{"compound": "hexagonal CaCuSn", "space_group": "P-6m2", "system": "119Sn Mössbauer effect", "method": "DFT (r2SCAN)", "isomer shift against CaSnO3 or SnO2 (Sn) [mm/s]": 1.88, "quadrupole splitting (Sn) [mm/s]": -1.85, "field gradient Vzz (Sn) [×10²¹ V/m²]": 22.3, "field gradient's asymmetry (Sn)": 0.00}
{"compound": "La2Ru7B8", "space_group": "P42/m", "method": "DFT (r2SCAN)", "resistivity times mean free path along worst axis [×10⁻¹⁶ Ω m²]": 168}
{"compound": "BaV8O16", "space_group": "P-1", "method": "r2SCAN+U", "mean Bader basin volume (Ba) [Å³]": 25.1, "mean Bader basin volume (V) [Å³]": 7.1, "mean Bader basin volume (O) [Å³]": 12.7}
{"compound": "orthorhombic ScCo2Al10", "space_group": "Cmcm", "method": "DFT (r2SCAN)", "quadrupole coupling size (Co) [MHz]": 8.44, "highest NQR line (Co) [MHz]": 1.74}